Within DFT (r2SCAN), Hf4Zr4Ir4CoNi3 (P-43m) is found to have a volumetric mass density of 12.73 g cm⁻³, a mean nearest-neighbor separation of 2.801 Å, an a of 6.477 Å, a mean bond length at the Co site for 8-fold coordination of 2.812 Å and a mean bond length at the Ni site for 8-fold coordination of 2.802 Å.
Within PET-OMat-S (machine-learned potential), In substituting for Al (site 1 of 3) in MnAl6 (Cmcm) (1 in 24) is found to have a substitution energy E<sub>sub</sub> of 0.99 eV.
Within PET-OMat-S (machine-learned potential), Hf3MnN (Cmcm) is found to have a bulk modulus of 166 GPa.
Within DFT-LDA, the (0001) surface of V3N2 (R-3c) (7.1 Å film) (remark: doubtful: it includes the strain energy of another functional's geometry) is found to have a surface energy γ of 3.17 J/m^2.
The (10-11) face of trigonal Bi2 Ca1 Zn2 (P-3m1) (d<sub>slab</sub> = 3.5 Å) was studied in DFT (PBEsol), where its valence band maximum below the vacuum level equals 4.07 eV.
Within hybrid DFT (HSE06), tetragonal Br2 Cl4 Rb2 Zr1 (I4/m) is found to have an atomic volume of 33.4 Å³/atom.
Within PET-OMat-S (machine-learned potential), the Co<sub>P</sub> defect in wurtzite-derived Mg<sub>2</sub>PN<sub>3</sub> (1 in every 6 substituted) is found to have a substitution energy E<sub>sub</sub> of 5.07 eV.
The (100) face of tetragonal Ir2 Mg1 Ti2 (P4/mbm) (d<sub>slab</sub> = 11.1 Å) was studied in r2SCAN+SOC, where its DOS within ~0.2 eV of E<sub>F</sub> equals 0.733 states/eV per atom.
Within DFT (PBEsol), the As<sub>S</sub> defect (6-fold site) in tetragonal Cr1 Ra1 S2 (P4/nmm) (1 in every 16 substituted) is found to have an a of 4.604 Å, a c-axis lattice parameter of 9.125 Å, a mean dopant–nearest-neighbour distance of 2.380 Å and a volumetric strain based on volume per atom of 0.601 %.
Within DFT (r2SCAN), the (001) face of monoclinic As1 Ru1 Sb1 (P2<sub>1</sub>/c) (d<sub>slab</sub> = 11.4 Å) is found to have a calculated bandgap of 0.00 eV.
Within DFT (PBEsol), rhombohedral Au4 Ca1 In2 Mg1 (R-3m) is found to have a lowest optical-branch frequency at the BZ center (negative for an imaginary mode) of 38.55 1/cm.
The (110) face of orthorhombic Al1 N1 Zr3 (Cmcm) (d<sub>slab</sub> = 9.6 Å) was studied in DFT (PBEsol), where its DOS within ~0.2 eV of E<sub>F</sub> equals 0.892 states/eV per atom.